ωB97M-V/C-PCM//B3LYP-D4 with no outer waters predicts that the equilibrium [SiO(OH)₃]⁻ + C₉H₇NO ⇌ [Si(C₉H₆NO)(OH)₄]⁻ in aqueous solution (ligand, in any protonation state: 8-hydroxyquinolinate) (remark: not checked against measurements, and ωB97M-V/SMD's mean absolute error on binding constants is 9.3 log units) has a log K_eq at 25 °C of -2.1. LC-ωPBE-D3(BJ)/SMD//B3LYP-D4 with no outer waters predicts that Mo(OH)₄(H₂O)₂ + C₄H₆O₆ = Mo(C₄H₃O₆)(OH)(H₂O)₂ + 3 H₂O (aqueous) (ligand, in any protonation state: L-tartrate) (remark: not checked against measurements, and ωB97M-V/SMD's mean absolute error on binding constants is 9.3 log units) has a log K_eq at 25 °C of 13.0. ωB97M-V/SMD//B3LYP-D4 with no outer waters gives the aqueous equilibrium [WO2(C3H2O4)(OH)2]²⁻ + C3H4O4 ⇌ [WO2(C3H2O4)2]²⁻ + 2 H2O (ligand, in any protonation state: malonate) (remark: not checked against measurements, and ωB97M-V/SMD's mean absolute error on binding constants is 9.3 log units) a log K_eq at 25 °C of 6.1 and a ΔG° of reaction at 25 °C of -34.8 kJ mol⁻¹. r²SCAN-D4/SMD//B3LYP-D4 with no outer waters gives the reaction [Zr(OH)₂(H₂O)₆]²⁺ + C₆H₆O₃ ⇌ [Zr(C₆H₅O₃)(OH)(H₂O)₄]²⁺ + 3 H₂O in aqueous solution (ligand, in any protonation state: maltolate) (remark: not checked against measurements, and ωB97M-V/SMD's mean absolute error on binding constants is 9.3 log units) a log K_eq at 25 °C of 11.1. PBE0-D3(BJ)/SMD//B3LYP-D4 with no outer waters predicts that the reaction [Zr(C₂H₅NO₂)(OH)₂(H₂O)₄]²⁺ + C₂H₅NO₂ ⇌ [Zr(C₂H₄NO₂)(C₂H₅NO₂)(OH)(H₂O)₃]²⁺ + 2 H₂O in aqueous solution (ligand, in any protonation state: glycinate) (remark: not checked against measurements, and ωB97M-V/SMD's mean absolute error on binding constants is 9.3 log units) has a log K_eq at 25 °C of 6.8. ωB97M-V/SMD//B3LYP-D4 with 12 explicit outer waters predicts that the aqueous-phase ligand substitution step [Hf(C₂H₅NO₂)(OH)₂(H₂O)₃]²⁺ + C₂H₅NO₂ ⇄ [Hf(C₂H₄NO₂)(C₂H₅NO₂)(OH)(H₂O)₃]²⁺ + H₂O (ligand, in any protonation state: glycinate) (remark: not checked against measurements, and ωB97M-V/SMD's mean absolute error on binding constants is 2.5 log units) has a log K_eq at 25 °C of 0.4 and a ΔG° of reaction at 25 °C of -2.4 kJ mol⁻¹. PBE0-D3(BJ)/SMD//B3LYP-D4 with 12 explicit outer waters gives the reaction [WO₃(OH)]⁻ + C₄H₆O₅ ⇌ [WO₂(C₄H₄O₅)(OH)]⁻ + H₂O in aqueous solution (ligand, in any protonation state: L-malate) (remark: not checked against measurements, and ωB97M-V/SMD's mean absolute error on binding constants is 2.5 log units) a log K_eq at 25 °C of 8.1. ωB97M-V/C-PCM//B3LYP-D4 with no outer waters predicts that VO(OH)₃ + C₄H₆O₆ = VO(C₄H₄O₆)(OH)(H₂O)₂ (aqueous) (ligand, in any protonation state: L-tartrate) (remark: not checked against measurements, and ωB97M-V/SMD's mean absolute error on binding constants is 9.3 log units) has a log K_eq at 25 °C of -2.2. DLPNO-CCSD(T)/CBS//B3LYP-D4 plus ωB97M-V/SMD solvation with no outer waters predicts that Zr(OH)₄(H₂O)₂ + C₃H₇NO₃ = Zr(C₃H₆NO₃)(OH)₃(H₂O) + 2 H₂O (aqueous) (ligand, in any protonation state: L-serinate) (remark: not checked against measurements, and ωB97M-V/SMD's mean absolute error on binding constants is 9.3 log units) has a log K_eq at 25 °C of 7.0. ωB97M-V/SMD//B3LYP-D4 with no outer waters gives the reaction [WO₄]²⁻ + C₄H₆O₅ ⇌ [WO₂(C₄H₃O₅)(OH)]²⁻ + H₂O in aqueous solution (ligand, in any protonation state: L-malate) (remark: not checked against measurements, and ωB97M-V/SMD's mean absolute error on binding constants is 9.3 log units) a log K_eq at 25 °C of 14.8 and a ΔG° of reaction at 25 °C of -84.8 kJ mol⁻¹. PBE0-D3(BJ)/SMD//B3LYP-D4 with 12 explicit outer waters gives Mo(OH)₄(H₂O)₂ + H₄SiO₄ = Mo(H₃SiO₄)(OH)₃(H₂O) + 2 H₂O (aqueous) (ligand, in any protonation state: silicate) (remark: not checked against measurements, and ωB97M-V/SMD's mean absolute error on binding constants is 2.5 log units) a log K_eq at 25 °C of 1.9. ωB97M-V/SMD//B3LYP-D4 with no outer waters predicts that the aqueous-phase ligand substitution step [Zr(H₂PO₄)(OH)(H₂O)₆]²⁺ + H₃PO₄ ⇄ [Zr(H₂PO₄)₂(H₂O)₆]²⁺ + H₂O (ligand, in any protonation state: phosphate) (remark: not checked against measurements, and ωB97M-V/SMD's mean absolute error on binding constants is 9.3 log units) has a log K_eq at 25 °C of 7.9 and a ΔG° of reaction at 25 °C of -45.3 kJ mol⁻¹.